First-principles data

Compound  Space group  System  Theory  Remark  net μ_spin per cell [μB]  Maximum site-projected spin moment [μB]
Nb₄Pt₅Sn₅  P1  Zn_Pt (7-fold site), 1 out of 10  SOGGA11  doubtful: the moment doesn't fit the electron count, so bands are partly filled on this k-mesh  0.604  0.128
β-SO₃  -  Pt_S, x_Pt = 12.5%  r2SCAN+D3(BJ)  -  2  0.553